BiSbSe3 [Pnma], (103) surface, ending in Se over Se, Se, BiSb (out of BiSbSe) and BiSbSe, from the bulk band edges
functional: DFT-HSE06
electron affinity: 4.17 eV

Y8Ge3AsTe4 [R-3m, no. 166], (0001)-oriented surface, terminated by half a layer of Te over 4 Y
functional: r2SCAN+rVV10
mean surface energy: 1.18 J/m²
mean tensile surface stress averaged over directions: 0.0 N/m

Hg3CdS4 [I-42m, no. 121], Li(Hg), Wyckoff 4d, x = 0, y = 0.5, z = 0.25, most favourable chemical potentials for this defect
functional: r2SCAN+rVV10 with HSE06 band edges
formation energy with Fermi level at valence band top (charge +1): 0.45 eV
formation energy with Fermi level at valence band top (charge -1): 0.83 eV

baghdadite (Ca3ZrSi2O9), V(O), atomic position 4e: 0.34, 0.61, 0.02
functional: r2SCAN with HSE06 band edges
zero phonon line (hole capture at charge +1): 3.84 eV
relaxation energy (hole capture at charge +1): 1.33 eV
mean phonon energy (hole capture at charge +1): 56 meV
lower bound on the Huang Rhys factor (hole capture at charge +1): 23.9
classical barrier to nonradiative capture (hole capture at charge +1): 1.19 eV
emission peak if radiative (hole capture at charge +1): 2.51 eV